Simulation summary

Compound & Space group & Case & Method & Result \\
\hline
CoNiSi & P3m1 & cell parameters taken from PtNiSi & revTPSS & density of states within about 0.2 eV of the Fermi level 0.706 states/eV per atom; spin polarisation near the Fermi level -35.68 %; largest spin moment on one atom 1.254 μB \\
Pb2TiSnO6 & P4/mmm & - & DFT (PBE) & shear modulus (Hill average) 81.00 GPa; Young's modulus (Hill average) 205.9 GPa; elastic constant C11 249.1 GPa; elastic constant C12 97.19 GPa; elastic constant C13 98.21 GPa \\